First-principles data

formula & symmetry & system & theory & result \\
\hline
zirconia & - & thin (010)-oriented layer, thickness ~8 Å, Ti replacing the outermost Zr atoms & PBE & theoretical E$_{g}$ (direct) 2.315 eV \\
Pt$_{8}$In$_{2}$As & P4/mmm & - & r2SCAN & average DOS within approximately ±0.4 eV of the Fermi level 0.446 states/eV per atom \\